Simulation summary

We ran TASK on O vacancy with 2 added H atoms near the amorphous Al₂O₃/amorphous InGa₃Zn₂O₈ interface (distance from interface 2 into the amorphous Al₂O₃: 0.4 Å) (remark: one site in one model; the passivant doesn't stay bonded at the defect; includes a wider rearrangement of the stack; an unsure charge correction; the same calculation in HSE06 missed its lab check) and found that its transition level above valence band of amorphous InGa3Zn2O8 (+4/+2) is 1.69 eV.